r²SCAN+D3(BJ) predicts that C₁₆H₂₂Br₆F₂Sb₂Sn in P-1, triclinic has a lowest optical phonon at the zone centre (negative if imaginary) of 26.45 cm⁻¹, a mean electronic relative permittivity of 3.075 and a long-wavelength refractive index (mean over directions) of 1.754. PBEsol+DMFT gives AuAgNi2In in R3m a largest lasting moment of a d shell in the paramagnet of 0.550 μB, a largest instantaneous moment of a d shell of 1.019 μB and a mass enhancement of the quasiparticles of 2.431. HSE06 hybrid DFT gives Ag₄Fe₂Sn₂Se₇S in Pm, monoclinic a calculated smallest direct gap of 1.163 eV and a largest spin moment on one atom of 3.511 μB. OFR2 predicts that ScTi2As in Cmcm (on the lattice of ScZr2As) has a calculated band gap of 0.00 eV. LDA+SOC predicts that the Ni-Au-Zn compound Ni₃Au₂Zn₃ in P-4m2, tetragonal (uniaxial strain ε = -1.5% along [001]) has a density of states within about 0.2 eV of the Fermi level of 0.413 states/eV per atom. r2SCAN meta-GGA gives CaAlF6 in Fm-3m a lattice constant a of 8.079 Å, a density of 2.281 g/cm³ and a mean distance to the nearest neighbour of 1.848 Å. Measurements on unstrained AlN (hexagonal, P63mc) find a band gap of 6.0 eV. HSEsol predicts that wurtzite AlN in P63mc (+3% shear strain between [1-100] and [11-20]) has a calculated smallest direct gap of 5.568 eV. Experimentally, Ni3Fe (Cu3Au type, Pm-3m) has an ordered moment of 2.99 μB (for Fe, ordered state). r2SCAN meta-GGA gives the Ni-Fe compound Ni₃Fe in Pmmn, orthorhombic a density of states within about 0.2 eV of the Fermi level of 0.678 states/eV per atom, a spin polarisation near the Fermi level of -63.18 % and a largest spin moment on one atom of 3.075 μB.